| crystal | space group | system | method | remark | result |
|---|---|---|---|---|---|
| alpha-Al2O3 | R-3c | Ga on Al's site next to a vacancy of O, in its lowest form at each charge | HSE06 | the supercell may bias an open shell's anisotropy; not checked against measurements | biaxial strain coefficient of the formation energy ((001) plane, tensile strain positive) in charge state -1, Fermi energy at the valence-band maximum -164 meV/%; strain derivative of the defect formation energy for uniaxial stress along [100] (tensile strain positive), charge state -1, E_F at the VBM, minimum over defect orientations -109 meV/%; strain coefficient of the formation energy (tension positive) for uniaxial loading along [100] with free lateral relaxation, most positive over orientations, charge -1, Fermi level at E_V 19 meV/% |
| alpha-quartz silicon(IV) oxide | - | Al on the Si site neighboring the H interstitial, total magnetic moment 0 μB for q = 0 and 1 μB for q = -1 | r²SCAN | one charge is never the lowest (negative U); one vibration describes it poorly; from an extrapolated curve; such values missed their lab check | Huang–Rhys factor in charge state -1, starting from the geometry of charge state 0 76 |
| S-covered Ru(10-10) at a coverage of 1.1 S atoms/nm², starting from the clean surface | - | periodic surface cell, 0.92 nm² in area | rev-vdW-DF2//r2SCAN+rVV10 | r2SCAN+rVV10 missed its lab check on level shifts; r2SCAN+rVV10's magnetism here may be an artefact | work function (WF) 5.01 eV; change in surface work function compared with the surface before modification 0.00 eV |
| a-In–Ga–Zn–O with cation ratio In:Ga:Zn = 1:3:6 | - | O atom (bonded to 4 Zn; 3.06 Å from the defect) at an O vacancy holding one H (charge -1; as H on metal; the missing O was bonded to 1 In, 1 Ga and 2 Zn; nearest metals Zn at 1.5 Å, Ga at 1.7 Å, Zn at 2.0 Å, In at 2.6 Å and Ga at 3.5 Å) | LAK on r2SCAN geometries | such values missed their lab check; a learned potential made the glass; metals trap two of the electrons, and in HSE06 such forms are almost never as stable as charge +1 | oxygen-17 quadrupolar coupling C_Q -0.79 MHz |
| cubic gallium monophosphide | F-43m | substitutional O solute on the P site at a coherent (111) twin boundary, polar rotation twin boundary, defect charge +1, with respect to the same defect in the bulk on the lower-energy side | r2SCAN (VASP) | not checked against measurements; uncertain by about 0.005 eV from the potential step across the fault | site energy at 1.2 Å from the fault center toward the cation face (hexagonal stacking) -0.033 eV; E_site (cubic stacking, 2.0 Å from the fault midplane toward the anion face) 0.023 eV; E_seg (cubic stacking, 4.3 Å from the fault midplane toward the cation face) 0.013 eV; E_site (cubic stacking, 5.1 Å from the fault midplane toward the anion face) 0.001 eV; E_seg (cubic stacking, 7.5 Å from the fault midplane toward the cation face) 0.004 eV |
| surface obtained by adding 1.2 Cl atoms per nm² to bare Mo(110) | - | recoil ejection of Cl from the surface, Cl recoil perpendicular to and away from the surface, outermost site, 3 Cl–Mo surface bonds, cell area 0.84 nm², 0 K | r2SCAN molecular dynamics | this method missed its lab check on differences between elements' cohesive energies | threshold recoil energy E_th 4.51 eV; recoil-threshold to frozen-atom-removal energy ratio 1.02 |
| 4H-carborundum | - | Sc on the Si site neighboring the F interstitial, 4H polytype, charge -1, spin 1/2, on the quasi-cubic site of Si, about C1 symmetry, nucleus: Si with 4 C at 1.87 to 1.89 Å, 4.38 Å from the atom with the most spin | HSE06 | this charge is never the stable one; the isotropic part lacks core polarization | ²⁹Si HFC A_xx (principal value of smallest magnitude) -13.2 MHz; middle principal silicon-29 HFC value by magnitude -13.7 MHz; largest-magnitude principal component of A(²⁹Si) -24.6 MHz |
| zincblende indium monophosphide | F-43m | In-on-P antisite defect, total magnetic moment 2 μB for q = +2 and 3 μB for q = +1 | HISS | the spin is unsure | ΔQ in the one-dimensional configuration coordinate diagram (+2/+1) 5.07 amu^½ Å; largest atomic displacement between the +2 and +1 charge states 0.33 Å |
| a-InGaO (In:Ga = 2:1) | - | In atom (bonded to 4 O and 1 H; to 5 O without the defect; 1.90 Å from the defect) at interstitial H (charge -1; as H on metal; nearest metals Ga at 1.7 Å, In at 1.9 Å, In at 2.9 Å, In at 3.2 Å and Ga at 3.6 Å) | LAK on r2SCAN geometries | such values missed their lab check, which had only other elements; a learned potential made the glass; usually not the lowest form at this charge | C_Q(¹¹⁵In) 266 MHz |
| monoclinic hafnium dioxide | - | Ni interstitial, ground-state structure at each charge state q | DD-r2SCAN | the supercell may bias an open shell's anisotropy; not checked against measurements | min eig(P_ij), elastic dipole tensor, q = +1, E_F − E_VBM = 0 (positive for expansion) 2.3 eV; P_2 (principal elastic dipole components ordered P_1 ≤ P_2 ≤ P_3, positive = expansive), q = +1, E_F = E_VBM 8.8 eV; largest principal value of the elastic dipole tensor in charge state +1 with the Fermi level at the VBM (positive for lattice expansion) 11.2 eV |
| hexagonal tungsten monocarbide | P-6m2 | V_W–S complex, S uptake from H2S with H2 evolution, at a site bordered by 2 C, counting the cost of creating the vacancy by moving one W to its elemental phase | r²SCAN | not checked against measurements | heat of solution without zero-point correction 7.11 eV; ZPE-corrected solution energy 7.02 eV |
| MgZnO2, Pmc2₁ phase, with 6.25% of Mg replaced by Sb (1.3 × 10^21 cm^-3) | - | ordered alloy, neutral dopants (periodic supercell), pristine r2SCAN lattice, site symmetry C_s, spin-orbit coupling excluded | r²SCAN | not checked against measurements; another form is close in energy, and other methods may prefer it | host-core-aligned shift of the valence band maximum (VBM) with doping -0.035 eV; unfolded spectral weight of the valence band maximum 87 %; Sb contribution to the valence band maximum 0.1 %; ΔE_CBM (doped minus undoped, host cores aligned) 0.293 eV; unfolded spectral weight of the conduction band minimum 79 %; Sb character at the bottom of the conduction band 9.4 % |
| diamond cubic elemental silicon | - | substitutional Au atom neighboring the Mn interstitial, ground-state structure at each charge state q | r²SCAN | - | min eig(P_ij), elastic dipole tensor, q = +1, E_F − E_VBM = 0 (positive for expansion) 2.7 eV; P_2 (principal elastic dipole components ordered P_1 ≤ P_2 ≤ P_3, positive = expansive), q = +1, E_F = E_VBM 2.7 eV; largest principal value of the elastic dipole tensor in charge state +1 with the Fermi level at the VBM (positive for lattice expansion) 12.3 eV |
| SiHSiH* → 2 SiH* on Rh(100) | - | - | optB88-vdW//rev-vdW-DF2 | not checked against measurements; an adsorbate has partly split | surface reaction energy ΔE, each adsorbate in its own cell -0.06 eV |
| beta-trisilicon tetranitride | P63/m | B on the Si site neighboring a Si-on-N antisite defect, N site with 3 Si ligands, mean bond length 1.73 Å, net spin moment 1 μB when the charge is -1 and 0 μB when it is -2, metastable geometry at charge -2 | HISS | one charge is never the lowest (negative U); the same atoms are lower as another defect; this method missed its lab check | (-2/-1) charge transition level above the VBM 5.67 eV; (-2/-1) charge transition level below the CBM 0.96 eV |
| amorphous Ga-Zn oxide (Ga:Zn = 5:1) | - | O atom (bonded to 3 Ga; 2.76 Å from the defect) at an O vacancy holding one H (charge -1; as H on metal; the missing O was bonded to 3 Ga and 1 Zn; nearest metals Ga at 1.6 Å, Ga at 1.7 Å, Ga at 2.3 Å, Zn at 2.6 Å and Ga at 3.4 Å) | HSE06 on r2SCAN geometries | such values missed their lab check; a learned potential made the glass; metals trap two of the electrons | oxygen-17 quadrupolar coupling C_Q 6.15 MHz |
| SiH2(NHtBu)2 adsorbed on hydroxylated wurtzite ZnO(0001), with 5.6 bridging OH per nm² | - | intact molecule, surface coverage 0.69 nm^-2 | ωB97M-V//r2SCAN+rVV10 | not checked against measurements; the slab has an unscreened polarization field; a bond of the surface opens | adsorbate binding energy E_b (more negative = stronger binding) -2.07 eV |
| GeS2 in non-crystalline form | - | one Kr atom, saddle point at a single cell's diffusion bottleneck, whose center is 1.94 Å from the closest atom of the guest-free glass, closest contact d(Kr–S) = 3.22 Å | r2SCAN+rVV10 | a learned potential made the glass | Bader charge on Kr -0.01 e; maximum displacement magnitude among the glass matrix atoms 1.44 Å; energy cost of deforming the glass 0.81 eV |
| a-InGaO (In:Ga = 1:2) | - | O atom (bonded to 3 Ga; 2.79 Å from the defect) at an O vacancy (charge 0; the missing O was bonded to 3 Ga; nearest metals Ga at 1.5 Å, Ga at 1.6 Å, Ga at 2.6 Å, In at 3.1 Å and Ga at 3.4 Å) | r²SCAN | such values missed their lab check; a learned potential made the glass | oxygen-17 quadrupolar coupling C_Q 6.06 MHz; EFG asymmetry parameter η 0.26 |
| bare monoclinic ZrO2(-111) | - | reaction Sn(NMe2)4 → Sn(NMe2)3* + NMe2* (dissociative adsorption), simulation box cross-sectional area: 1.33 nm2 | RPBE//r2SCAN+rVV10 | not checked against measurements | reactant adsorption energy (negative if bound) 0.32 eV; reaction energy relative to the separated reactants 0.85 eV; reaction energy from infinitely separated reactants to the product, best site found -0.20 eV |
| cubic diamond (carbon) | - | substitutional Li atom, charge -2, spin 1/2, about C3v symmetry, nucleus: Li with 7 C at 1.70 to 2.40 Å, part of the defect, 1.86 Å from the atom with the most spin | HSE06 | - | N_p↑ − N_p↓ in the atom's PAW sphere 0.021 electrons; d-orbital spin population in the atom's PAW sphere 0.001 electrons |
| gaseous Si(CH2tBu)F3 | - | name: trifluoro(neopentyl)silane | G0W0@ωB97X-D3(BJ)//ωB97X-D3(BJ) | - | binding energy of occupied level 13 counted down from the HOMO, degenerate levels counted once 16.3 eV; binding energy of occupied level 14 counted down from the HOMO, degenerate levels counted once 16.5 eV; binding energy of occupied level 15 counted down from the HOMO, degenerate levels counted once 17.1 eV; binding energy of occupied level 16 counted down from the HOMO, degenerate levels counted once 18.0 eV; binding energy of occupied level 17 counted down from the HOMO, degenerate levels counted once 18.5 eV; binding energy of occupied level 18 counted down from the HOMO, degenerate levels counted once 19.9 eV |
| gas-phase dissociative ionization e⁻ + LaCl3(NCMe) → LaCl2(NCMe) + Cl⁺ + 2 e⁻ | - | NCMe: acetonitrile | CCSD(T)//ωB97X-D3(BJ) | not checked against measurements | thermochemical onset at 0 K 18.02 eV |
| (0001) surface of AlN, hydrogen-terminated away from the reaction site | - | reaction H2(g) + C2H5* → H* + C2H6(g) (exchange with a surface group; the molecule's H atom bonds to the surface group's C atom, and the rest of the molecule stays on the surface) at a surface Al atom, H adatoms at 0.75 per surface atom, one of them on an adjacent Al, 1.00 nm² cell | r2SCAN+rVV10 | not checked against measurements | reaction energy from separated reactants to separated products 0.31 eV; ΔE_rxn from the separated reactants to the separated products, at the most favourable site found 0.15 eV |
| a-GaZnO (Ga:Zn = 1:2) | - | O atom (bonded to 4 Zn at 1.90 to 2.04 Å), defect-free, melt-quenched sample 4 | r²SCAN | such values missed their lab check; a learned potential made the glass | oxygen-17 quadrupolar coupling C_Q 1.88 MHz; EFG asymmetry parameter η 0.29 |
| Ir(111) with a quarter monolayer of O adsorbed at fcc hollows in a (2×2) pattern | - | Si atom (bonded to 2 H and 2 N) of intact adsorbed SiH2(NMe2)2, surface coverage 0.98 nm⁻² | RPBE ΔSCF on r2SCAN+rVV10 geometries | not checked against measurements; at best metastable, as a reacted form is lower | core-level Si 2p3/2 binding-energy shift (relative to Si bonded to 2 H and 2 N in gaseous SiH2(NMe2)2, after adding the adsorbate-free surface's work function) 0.12 eV |
| monoclinic HfO2(001) film with Ti3AlC(001) top and bottom electrodes | - | O atom (bonded to 1 Ti at 1.99 Å and 2 Hf at 2.00 to 2.21 Å; 3.2 Å from the defect's centre; 1.9 Å into the monoclinic HfO2(001) from the electrode's outer plane) at C on O's site (1.5 Å outside the electrode's outer plane) in a stack | r2SCAN ΔSCF | atoms' shifts narrowly missed their lab check; one small model of the interface; atoms move off their sites; the stack's own moments are left out; the shift's zero is unsure by a few tenths of an eV | O 1s binding energy minus its mean over atoms 3 to 5.5 Å from the metal in monoclinic HfO2(001) without the defect -1.11 eV |
| Si0.5Ge0.5(100) surface with OH on the dimer Si and H on the dimer Ge, in a zigzag pattern along each row | - | band of the antisymmetric C-H stretch of CH3 bonded to N (the lower in wavenumber of 2 such; 8 modes per cell) at the reacting site after the step O-H* + Hf(NMe2)4 → O-Hf(NMe2)3* + HNMe2, computational cell 1.2 nm² in area | r2SCAN+rVV10 | not checked against measurements; one random arrangement of the alloy; the product may have lower forms | out-of-plane IR intensity per cell 160 km/mol |
| HfZrO4 | Pc | La on Hf's site next to N on O's site, polar orthorhombic phase, Hf and Zr in alternate (001) planes, charge +1, spin 1/2, on the O site with 2 Hf and 2 Zr at a mean 2.19 Å, about C1 symmetry, nucleus: Hf with 6 O at 1.97 to 2.27 Å and 1 N at 2.15 Å, 2.15 Å from the atom with the most spin | PBEsol on HSE06 geometries | this charge is never the stable one | net spin within the atom's Voronoi cell -0.004 electrons |
| gaseous In(OH)2Cl | - | - | ωB97X-D3(BJ) | - | molecular dipole moment 0.86 D |
| a-InGaO (In:Ga = 1:1) | - | O atom (bonded to 3 Ga; 3.10 Å from the defect) at interstitial H (charge +1; as a hydroxyl; nearest metals Ga at 2.3 Å, Ga at 2.5 Å, In at 2.7 Å, In at 2.8 Å and Ga at 3.3 Å) | LAK on r2SCAN geometries | such values missed their lab check; a learned potential made the glass; includes a lasting rearrangement of the glass | oxygen-17 quadrupolar coupling C_Q 4.75 MHz |
| Janus monolayer of SnS-type SnGeS2 with the GeS half above and the SnS half below | - | initialized with a polar distortion and relaxed | HSE06 on r2SCAN+rVV10 geometries | not checked against measurements | calculated VBM–CBM gap 2.04 eV |